DFT results

[RPA@r²SCAN] LaYAlGa (I-4m2): energy of mixing from LaYAl2 and LaYGa2 in the Fm-3m structure = 25.95 meV/atom
[HSE] GaAl₃Y₂La₂ (#115) (remark: doubtful: it includes the strain energy of another functional's geometry): energy of mixing from LaYAl2 and LaYGa2 in the Fm-3m structure = 4.183 meV/atom